Relaxed structures from a DFT study of Be on In's site at the perfect screw dislocation in InP (F-43m)

They can include metastable forms and reference structures, such as a clean host or a free molecule. Learned potentials proposed many of the starting structures, and made any amorphous part.

The defect in the dipole's cell (BeIn287P288, charge +1), relaxed in r2SCAN:
576
Lattice="22.1075 -20.4519 2.0873 21.4886 20.4519 -2.0897 0 0 16.707" pbc="T T T"
In 31.328 10.634 -1.04
P 14.398 9.724 -0.794
P 28.899 9.843 -0.813
In 14.391 7.167 -0.701
P 26.49 6.433 -0.609
P 21.644 9.811 -0.57
In 16.8 10.609 -0.639
In 24.052 10.686 -0.617
P 16.793 13.17 -0.613
In 26.459 14.112 -0.649
P 19.247 6.382 -0.539
In 21.651 7.256 -0.522
P 24.047 13.242 -0.543
In 19.202 14.032 -0.512
In 19.274 3.829 -0.376
P 19.18 16.585 -0.349
In 21.58 17.468 -0.328
In 17.101 0.406 -0.039
In 42.36 0.42 0.005
In 24.149 0.457 -0.025
P 21.478 20.013 -0.035
In 6.018 0.494 0.107
In 31.277 0.532 0.159
P 26.746 -3.811 0.434
In 14.7 -3.077 0.414
P 5.917 3.034 0.416
In 37.422 3.751 0.427
In 29.156 -2.943 0.547
P 35.023 2.819 0.587
P 12.349 -4.052 0.736
In 8.325 3.843 0.682
In 12.288 -6.57 0.812
P 8.329 6.411 0.789
P 31.636 -7.23 0.883
In 32.57 7.206 0.874
P 10.751 9.77 1.031
P 32.558 9.77 1.006
In 10.746 7.204 1.139
P 9.841 -7.26 1.173
In 34.041 -6.399 1.243
P 30.128 6.474 1.215
P 34.023 -3.81 1.336
In 30.141 3.939 1.26
In 13.175 10.578 1.259
In 27.69 10.71 1.303
P 13.23 2.889 1.384
P 15.615 6.341 1.425
P 27.697 13.269 1.402
P 11.151 -0.616 1.522
In 18.02 7.216 1.532
In 25.274 7.291 1.483
P 18.012 9.776 1.469
P 25.278 9.846 1.456
In 20.422 10.642 1.521
In 15.584 14.004 1.477
P 4.94 -3.783 1.639
In 36.459 -3.033 1.634
In 7.34 -2.879 1.561
P 27.753 3.016 1.626
In 15.625 3.781 1.588
P 22.87 6.412 1.572
P 20.41 13.198 1.578
In 22.818 14.071 1.565
P 20.491 2.969 1.744
In 22.884 3.859 1.732
P 22.782 16.623 1.746
P 36.306 -0.487 1.949
In 13.46 0.38 2.007
In 27.734 0.463 2.028
P 18.197 -0.469 2.121
P 25.36 -0.415 2.091
In 20.582 0.425 2.077
In 38.734 0.387 2.077
In 2.373 0.454 2.079
P 7.232 -0.359 2.175
P 20.809 -17.485 2.39
In 23.21 -16.601 2.406
P 23.1 -3.838 2.403
In 18.281 -3.018 2.393
P 15.884 -3.898 2.529
In 25.497 -2.956 2.467
P 38.666 2.926 2.479
In 4.718 3.873 2.522
P 23.181 -14.046 2.561
In 18.333 -13.261 2.597
In 25.589 -13.181 2.646
In 20.735 -9.827 2.614
P 20.726 -7.267 2.563
In 23.131 -6.394 2.576
P 15.922 -14.138 2.695
P 18.327 -10.701 2.663
P 25.587 -10.618 2.676
P 28.002 -7.186 2.734
In 15.894 -6.453 2.664
P 30.463 -3.764 2.733
In 11.039 -3.022 2.695
In 27.995 -9.749 2.822
P 9.552 3.121 2.843
In 33.812 3.78 2.763
In 13.49 -9.865 2.872
P 13.49 -7.31 2.915
In 30.422 -6.344 2.923
P 33.795 6.343 2.921
In 9.481 0.584 3.09
In 31.321 0.59 3.088
In 31.339 10.665 3.131
P 35.29 -7.318 3.313
In 8.631 -6.335 3.306
P 31.372 3.125 3.333
P 11.983 6.345 3.279
In 28.9 7.313 3.33
In 11.987 3.772 3.398
P 14.382 9.763 3.396
P 28.91 9.863 3.365
P 8.666 -3.762 3.51
In 32.858 -3.064 3.5
In 14.392 7.198 3.483
In 16.794 10.618 3.548
In 26.46 14.097 3.525
P 19.24 6.365 3.637
P 26.498 6.446 3.561
P 21.644 9.801 3.605
In 24.052 10.675 3.558
P 16.781 13.18 3.588
P 24.049 13.23 3.629
P 37.679 -3.891 3.71
P 16.852 2.92 3.725
In 26.508 3.894 3.684
In 21.645 7.245 3.654
In 19.193 14.042 3.674
In 40.081 -3.015 3.842
In 3.697 -2.949 3.776
P 24.116 3.01 3.831
In 19.255 3.808 3.802
P 19.155 16.597 3.848
In 21.559 17.477 3.862
P 39.995 -0.467 4.123
P 29.09 -0.337 4.124
In 16.896 0.384 4.147
In 24.178 0.467 4.148
P 3.521 -0.416 4.163
P 21.81 -0.441 4.175
In 35.333 0.386 4.193
In 42.389 0.42 4.167
P 21.44 20.021 4.18
P 14.46 -0.488 4.254
In 5.897 0.451 4.25
P 24.425 -17.451 4.477
In 19.585 -16.645 4.501
P 19.501 -3.872 4.491
In 21.897 -2.989 4.474
In 19.522 -6.427 4.649
P 26.748 -3.784 4.597
In 14.636 -3.034 4.59
P 33.028 -0.639 4.591
P 5.941 3.015 4.596
In 37.469 3.79 4.618
P 19.558 -14.088 4.669
P 26.801 -14.023 4.741
In 21.965 -13.211 4.655
P 21.957 -10.651 4.705
P 17.119 -7.301 4.737
P 24.361 -7.218 4.684
In 29.144 -2.879 4.682
In 14.726 -13.277 4.816
In 17.125 -9.856 4.765
In 24.366 -9.781 4.75
In 26.77 -6.349 4.787
P 35.066 2.895 4.77
In 29.209 -13.175 4.93
P 14.719 -10.726 4.918
P 29.208 -10.617 4.928
P 12.196 -3.78 4.886
In 8.324 3.96 4.904
In 12.235 -6.373 4.981
P 8.315 6.495 4.98
P 31.635 -7.254 5.052
In 32.566 7.229 5.052
In 31.629 -9.816 5.163
P 10.751 9.794 5.21
P 32.556 9.786 5.18
In 10.753 7.228 5.314
P 9.838 -7.222 5.353
In 34.085 -6.575 5.411
In 30.093 3.95 5.417
P 30.126 6.484 5.397
P 34.148 -4.053 5.485
In 13.172 10.599 5.476
In 27.686 10.697 5.485
P 13.213 2.826 5.595
P 15.608 6.316 5.596
P 18.016 9.761 5.639
P 25.275 9.838 5.634
P 27.681 13.25 5.586
In 7.366 -2.927 5.712
P 22.872 6.411 5.748
In 18.014 7.201 5.706
In 25.275 7.284 5.657
In 20.425 10.637 5.693
P 20.422 13.194 5.746
In 15.573 14.02 5.684
In 22.829 14.072 5.736
P 4.952 -3.802 5.808
In 36.503 -3.078 5.832
P 27.721 3.057 5.797
In 15.611 3.75 5.774
P 20.495 2.969 5.915
In 22.888 3.859 5.899
P 22.804 16.627 5.908
In 9.458 0.547 6.042
In 27.75 0.517 6.121
P 18.206 -0.476 6.219
P 36.551 -0.532 6.216
In 20.587 0.424 6.217
P 7.118 -0.421 6.299
P 25.398 -0.407 6.264
In 38.901 0.393 6.288
In 2.353 0.453 6.301
In 13.353 0.342 6.439
P 20.807 -17.486 6.566
In 23.207 -16.605 6.579
P 23.122 -3.825 6.593
In 18.271 -3.021 6.552
P 23.184 -14.049 6.736
P 20.737 -7.256 6.748
P 15.876 -3.907 6.661
In 25.526 -2.952 6.652
P 38.693 2.927 6.661
In 4.712 3.873 6.674
In 18.349 -13.242 6.777
In 25.59 -13.179 6.824
P 18.337 -10.684 6.848
In 20.746 -9.815 6.796
In 15.894 -6.461 6.823
In 23.144 -6.384 6.758
P 33.025 -0.641 6.83
P 15.939 -14.109 6.885
P 25.582 -10.62 6.852
P 27.986 -7.207 6.904
P 30.398 -3.809 6.866
In 33.835 3.793 6.93
In 13.49 -9.859 7.009
In 27.994 -9.77 6.994
P 13.482 -7.304 7.012
P 9.542 2.983 6.971
In 30.402 -6.377 7.085
In 11.044 -3.133 7.128
P 33.78 6.349 7.097
In 31.331 10.632 7.322
In 32.819 -3.154 7.431
P 11.969 6.339 7.448
In 8.611 -6.361 7.5
In 31.02 0.674 7.522
P 31.354 3.134 7.489
In 11.938 3.772 7.548
In 28.899 7.295 7.524
P 28.902 9.842 7.55
P 35.274 -7.293 7.57
P 11.15 -0.617 7.613
P 14.4 9.722 7.563
P 8.616 -3.803 7.725
P 26.492 6.445 7.746
In 14.391 7.166 7.655
In 16.804 10.599 7.72
In 24.057 10.682 7.735
In 26.463 14.108 7.707
P 19.25 6.38 7.814
In 21.654 7.255 7.83
P 21.649 9.809 7.783
P 16.803 13.156 7.755
P 24.052 13.238 7.809
In 19.208 14.03 7.843
In 3.719 -2.937 7.941
P 16.884 2.934 7.906
In 26.483 3.899 7.878
P 37.641 -3.873 7.966
In 40.047 -3.009 8.046
P 24.101 3.004 8.01
In 19.276 3.829 7.976
P 19.184 16.581 8.006
In 21.582 17.464 8.026
P 3.618 -0.399 8.336
P 21.792 -0.43 8.349
P 28.944 -0.419 8.332
In 35.241 0.341 8.264
In 17.1 0.406 8.316
In 24.184 0.462 8.329
P 21.49 20.008 8.327
P 14.771 -0.535 8.404
P 39.937 -0.472 8.422
In 42.333 0.414 8.397
In 6.02 0.495 8.46
In 21.884 -2.98 8.647
P 24.415 -17.448 8.658
In 19.601 -16.632 8.686
P 19.484 -3.862 8.663
P 19.567 -14.08 8.847
In 21.974 -13.207 8.832
In 19.511 -6.419 8.825
P 26.77 -3.79 8.789
In 14.7 -3.077 8.769
P 5.917 3.034 8.77
In 37.436 3.753 8.788
P 26.805 -14.019 8.919
P 21.964 -10.65 8.883
In 17.113 -9.848 8.945
In 24.372 -9.78 8.931
P 17.103 -7.289 8.917
P 24.368 -7.219 8.864
In 29.197 -2.964 8.91
P 35.015 2.845 8.932
In 14.714 -13.253 8.998
In 26.778 -6.356 8.969
In 8.326 3.846 9.035
In 29.207 -13.147 9.141
P 14.694 -10.693 9.094
P 29.215 -10.589 9.117
P 12.349 -4.051 9.091
P 8.33 6.415 9.141
P 31.634 -7.206 9.23
In 12.289 -6.569 9.169
In 31.641 -9.783 9.347
In 32.579 7.19 9.262
P 10.751 9.779 9.38
P 32.558 9.755 9.371
P 9.842 -7.262 9.531
In 10.746 7.211 9.49
In 34.03 -6.343 9.593
In 30.074 3.908 9.643
P 30.135 6.445 9.583
In 13.172 10.595 9.604
P 33.984 -3.737 9.681
P 13.231 2.888 9.737
In 27.692 10.704 9.667
P 15.616 6.339 9.778
In 25.272 7.291 9.841
P 18.018 9.767 9.823
P 25.278 9.845 9.813
P 27.697 13.263 9.76
In 15.58 14.022 9.823
In 7.344 -2.881 9.914
P 11.151 -0.617 9.876
In 15.626 3.78 9.942
P 22.87 6.412 9.927
In 18.023 7.209 9.886
In 20.425 10.638 9.873
P 20.417 13.192 9.929
In 22.823 14.067 9.917
P 4.945 -3.786 9.991
In 36.411 -2.922 10.038
P 27.701 3.05 9.985
P 20.491 2.968 10.096
In 22.884 3.86 10.084
P 22.791 16.618 10.095
P 25.41 -0.408 10.448
In 13.459 0.38 10.36
In 20.588 0.424 10.426
In 2.379 0.455 10.433
In 27.769 0.534 10.392
P 18.201 -0.468 10.472
P 7.238 -0.36 10.525
In 38.568 0.367 10.5
P 36.081 -0.418 10.598
In 18.282 -3.018 10.746
P 20.802 -17.487 10.755
In 23.205 -16.602 10.764
P 23.115 -3.83 10.759
In 25.516 -2.954 10.826
P 23.181 -14.045 10.918
P 20.731 -7.264 10.917
In 23.137 -6.389 10.931
P 15.884 -3.899 10.882
P 38.638 2.915 10.851
In 4.718 3.874 10.875
P 15.922 -14.137 11.049
In 18.335 -13.261 10.953
In 25.589 -13.177 11.001
P 18.329 -10.7 11.017
P 25.593 -10.612 11.031
In 20.738 -9.824 10.969
In 15.893 -6.455 11.019
P 28.015 -7.17 11.092
P 30.485 -3.726 11.118
In 11.038 -3.024 11.05
In 13.489 -9.87 11.232
In 28.001 -9.737 11.177
P 9.554 3.122 11.194
In 33.875 3.687 11.197
P 13.489 -7.315 11.271
In 30.439 -6.324 11.283
P 33.796 6.269 11.292
In 9.484 0.586 11.443
In 31.338 10.654 11.494
P 35.284 -7.297 11.65
P 11.984 6.347 11.629
In 8.631 -6.338 11.663
P 31.373 3.092 11.686
In 11.988 3.774 11.749
In 28.906 7.285 11.704
P 14.382 9.766 11.738
P 28.912 9.84 11.725
In 14.392 7.201 11.832
P 8.665 -3.764 11.866
In 32.878 -2.96 11.895
P 26.494 6.448 11.924
In 16.795 10.617 11.895
In 24.05 10.674 11.914
P 16.786 13.177 11.923
In 26.458 14.099 11.879
P 19.24 6.362 11.992
In 21.643 7.243 12.009
P 21.643 9.799 11.96
P 24.049 13.229 11.985
In 19.197 14.04 12.019
P 37.673 -3.878 12.052
In 3.704 -2.95 12.126
P 16.852 2.919 12.078
In 26.485 3.904 12.084
In 40.074 -3.01 12.188
P 24.103 3.004 12.188
In 19.256 3.805 12.157
P 19.167 16.593 12.184
In 21.568 17.474 12.206
P 39.984 -0.466 12.462
P 3.533 -0.417 12.511
P 21.814 -0.444 12.521
P 28.973 -0.401 12.537
In 16.895 0.382 12.498
In 42.375 0.419 12.51
In 24.186 0.461 12.502
In 31.191 0.742 12.495
P 21.459 20.02 12.507
P 14.459 -0.491 12.607
In 5.907 0.452 12.6
Be 35.232 0.413 12.73
P 24.425 -17.451 12.832
P 19.499 -3.877 12.842
In 21.894 -2.991 12.826
In 19.559 -16.66 12.862
In 14.634 -3.037 12.943
P 5.944 3.016 12.948
P 19.546 -14.101 13.026
In 21.954 -13.219 13.011
P 24.357 -7.224 13.039
In 19.517 -6.433 13.002
P 26.741 -3.793 12.968
In 37.376 3.712 12.986
P 26.802 -14.021 13.094
P 21.952 -10.658 13.06
In 17.117 -9.869 13.121
In 24.362 -9.787 13.105
P 17.115 -7.312 13.091
In 26.767 -6.36 13.147
In 29.154 -2.959 13.109
P 33.244 -0.534 13.149
P 35.049 2.628 13.149
In 14.716 -13.304 13.183
P 12.194 -3.785 13.24
In 29.21 -13.172 13.283
P 14.712 -10.749 13.274
P 29.21 -10.614 13.28
In 12.232 -6.378 13.337
In 8.326 3.961 13.256
P 8.317 6.495 13.331
P 31.64 -7.248 13.408
In 32.577 7.192 13.42
In 31.632 -9.812 13.516
P 32.553 9.756 13.535
P 10.754 9.791 13.561
P 9.836 -7.23 13.71
In 10.755 7.226 13.665
In 34.087 -6.553 13.751
P 34.165 -4.03 13.829
P 30.136 6.433 13.764
In 13.174 10.598 13.82
In 27.682 10.697 13.835
P 13.213 2.826 13.947
In 30.096 3.895 13.88
P 15.607 6.317 13.947
P 27.678 13.251 13.938
In 25.269 7.285 14.022
P 18.013 9.764 13.991
P 25.271 9.838 13.991
In 20.422 10.638 14.047
In 15.575 14.029 14.004
In 36.497 -2.965 14.135
In 7.366 -2.926 14.066
In 15.611 3.751 14.126
P 22.867 6.408 14.103
In 18.013 7.202 14.06
P 20.418 13.196 14.098
In 22.826 14.074 14.089
P 4.952 -3.801 14.162
P 27.705 3.03 14.167
P 36.457 -0.409 14.307
P 20.492 2.967 14.27
In 22.886 3.856 14.263
P 22.802 16.628 14.262
In 9.46 0.548 14.396
P 18.201 -0.48 14.568
P 25.365 -0.415 14.628
In 20.582 0.42 14.563
In 38.829 0.395 14.593
In 2.365 0.454 14.644
In 27.729 0.499 14.585
P 7.12 -0.42 14.653
In 13.354 0.342 14.792
P 20.8 -17.489 14.919
In 23.2 -16.609 14.931
P 23.105 -3.837 14.946
In 18.267 -3.026 14.903
P 15.873 -3.914 15.013
In 25.504 -2.956 15.017
P 38.683 2.926 15.015
In 4.713 3.872 15.025
P 23.18 -14.053 15.089
In 18.318 -13.275 15.132
In 20.73 -9.831 15.149
P 20.726 -7.271 15.101
In 23.132 -6.396 15.112
P 15.911 -14.167 15.245
In 25.587 -13.183 15.177
P 18.322 -10.711 15.202
P 25.58 -10.624 15.205
In 15.89 -6.469 15.177
In 27.993 -9.776 15.349
P 27.988 -7.214 15.262
P 30.429 -3.824 15.262
P 9.543 2.984 15.324
In 33.802 3.697 15.269
In 13.484 -9.874 15.365
P 13.478 -7.317 15.365
In 30.407 -6.389 15.45
P 33.032 -0.655 15.385
In 11.043 -3.133 15.482
P 33.779 6.281 15.452
In 32.871 -3.17 15.816
P 11.97 6.339 15.801
P 35.278 -7.295 15.905
In 8.608 -6.359 15.853
P 31.367 2.95 15.88
In 11.939 3.772 15.901
In 28.891 7.296 15.868
P 11.151 -0.617 15.966
P 8.614 -3.801 16.079
P 37.658 -3.863 16.239
In 3.717 -2.935 16.295
P 16.883 2.934 16.259
In 26.498 3.882 16.269
In 40.066 -3.015 16.38
P 24.102 3.002 16.369
In 35.247 0.342 16.45
P 39.971 -0.472 16.686
P 3.616 -0.398 16.689
P 21.764 -0.438 16.702
P 28.927 -0.43 16.675
P 14.771 -0.536 16.757
P 24.417 -17.449 17.007
In 19.587 -16.636 17.036
P 19.473 -3.87 17.015
In 21.871 -2.986 16.999
P 19.56 -14.085 17.2
In 21.966 -13.213 17.183
P 21.956 -10.657 17.235
P 24.357 -7.231 17.217
In 19.503 -6.428 17.178
P 26.804 -14.022 17.271
In 14.695 -13.28 17.349
In 17.103 -9.861 17.297
In 24.364 -9.789 17.283
P 17.096 -7.3 17.27
In 26.765 -6.369 17.321
P 14.687 -10.713 17.448
In 29.207 -13.154 17.494
P 29.213 -10.598 17.471
In 31.641 -9.801 17.701
